First-principles data

According to DFT-LDA, a (100) slab of tetragonal ZrNi2In5 [I4/mmm] (10.8 Å slab) has an average DOS within approximately ±0.2 eV of the Fermi level of 0.559 states/eV per atom.
At the GGA-PBEsol level, a neutral Mn-on-Co antisite in Mn2CoSb [F-43m] (32-atom cell, from the pure elements) (remark: doubtful) shows an energy of formation of 0.09 eV.